## In₂Ag₄Au₃ [C2/m, No. 12]
DFT (PBEsol) results
remark: without LO-TO splitting
highest phonon wavenumber at q = 0 (without LO–TO splitting): 146 cm-1

## Nb₇Mo₃ [C2/m, No. 12]
DFT (PBEsol) results
remark: without LO-TO splitting
highest phonon wavenumber at q = 0 (without LO–TO splitting): 245 cm-1